{"compound": "SnPt2S2Te3Se", "system": "sheet, +2.4% uniaxial strain along a shortest lattice vector, other dimensions held", "method": "DFT (PBEsol)", "remark": "doubtful", "ionisation energy [eV]": 5.36}
{"compound": "InS", "system": "sheet", "method": "HSE06@PBE", "ionisation energy [eV]": 6.91}
{"compound": "Bi2SeTe2", "system": "sheet", "method": "DFT (PBE)", "ionisation energy [eV]": 5.49}
{"compound": "WMoS2Se2", "system": "sheet, +0.8% biaxial strain in its plane", "method": "DFT (PBE)", "remark": "doubtful", "ionisation energy [eV]": 5.35}
{"compound": "HfZrS2Se2", "system": "sheet, +2% biaxial strain in its plane", "method": "DFT (r2SCAN)", "ionisation energy [eV]": 6.33}
{"compound": "Sn2GeCdO4", "system": "sheet", "method": "HSE06@PBE", "remark": "doubtful", "ionisation energy [eV]": 5.14}
{"compound": "BiSbSe2Te", "system": "sheet, +4% uniaxial strain along a shortest lattice vector", "method": "hybrid DFT (HSE06)", "remark": "doubtful", "ionisation energy [eV]": 5.97}
{"compound": "MgI2", "system": "sheet", "method": "DFT (PBEsol)", "ionisation energy [eV]": 6.39}
{"compound": "AgBr", "system": "sheet", "method": "DFT (r2SCAN)", "ionisation energy [eV]": 6.71}
{"compound": "InSbSe3", "system": "sheet, on the lattice of BiSbSe3", "method": "optB86b-vdW", "remark": "doubtful", "ionisation energy [eV]": 6.06}
{"compound": "CdS", "system": "sheet", "method": "DFT (PBEsol)", "ionisation energy [eV]": 5.23}
{"compound": "Bi3SbTe6", "system": "sheet", "method": "HSE06@PBE", "ionisation energy [eV]": 5.53}
{"compound": "Sn2PtS4Se2", "system": "sheet, +0.8% biaxial strain in its plane", "method": "HSE06@PBE", "ionisation energy [eV]": 6.84}
{"compound": "MnPS3", "system": "sheet, on the lattice of MnPSe3", "method": "optB86b-vdW", "ionisation energy [eV]": 5.58}
{"compound": "ordered W0.5Mo0.5Se2", "system": "sheet", "method": "HSE06@PBE", "ionisation energy [eV]": 5.35}
{"compound": "SnBiSbTe4", "system": "sheet, -1.5% biaxial strain in its plane", "method": "HSE06@PBE", "remark": "doubtful: the step to a band edge, which was taken from another method's bands, may not hold here", "ionisation energy [eV]": 4.76}
{"compound": "Sc2Te3", "system": "sheet", "method": "hybrid DFT (HSE06)", "ionisation energy [eV]": 5.62}
{"compound": "W2Mo2S7Se", "system": "sheet, +2% biaxial strain in its plane", "method": "DFT (PBE)", "remark": "doubtful", "ionisation energy [eV]": 5.54}
{"compound": "InSe", "system": "sheet", "method": "HSE06@PBE", "ionisation energy [eV]": 6.42}
{"compound": "BiSbSeTe2", "system": "sheet", "method": "hybrid DFT (HSE06)", "remark": "doubtful", "ionisation energy [eV]": 5.22}
{"compound": "Hf2ZrSe6", "system": "sheet, -1.5% biaxial strain in its plane", "method": "DFT (PBE)", "ionisation energy [eV]": 5.21}
{"compound": "ordered GeSe0.5Te0.5", "system": "sheet, +3% biaxial strain in its plane", "method": "DFT (LDA)", "ionisation energy [eV]": 4.69}
{"compound": "MoSSe", "system": "sheet, +3.6% uniaxial strain along a shortest lattice vector", "method": "hybrid DFT (HSE06)", "remark": "doubtful", "ionisation energy [eV]": 5.67}
{"compound": "Pb2SeTe", "system": "sheet", "method": "DFT (LDA)", "ionisation energy [eV]": 4.69}
{"compound": "As2S3", "system": "sheet, -1% uniaxial strain in its plane, at right angles to a shortest lattice vector", "method": "DFT (PBEsol)", "ionisation energy [eV]": 5.75}
{"compound": "BiIn2SbTe6", "system": "sheet, -1% uniaxial strain along a shortest lattice vector", "method": "SCAN", "ionisation energy [eV]": 5.30}
{"compound": "In3GaSe3S", "system": "sheet, -1.5% biaxial strain in its plane", "method": "DFT (r2SCAN)", "remark": "doubtful", "ionisation energy [eV]": 6.37}
{"compound": "ZrSn3S8", "system": "sheet, +2.4% biaxial strain in its plane", "method": "hybrid DFT (HSE06)", "ionisation energy [eV]": 7.43}
{"compound": "TiSn2Se6", "system": "sheet, +1.5% uniaxial strain along a shortest lattice vector", "method": "DFT (PBE)", "ionisation energy [eV]": 5.71}
{"compound": "ZnSnBr6", "system": "sheet, +4% biaxial strain in its plane", "method": "PW91", "ionisation energy [eV]": 7.38}
{"compound": "BiSbSTe2", "system": "sheet", "method": "LAK", "remark": "doubtful", "ionisation energy [eV]": 6.09}
{"compound": "ordered Mg0.5Cd0.5I2", "system": "sheet", "method": "DFT (PBEsol)", "ionisation energy [eV]": 6.28}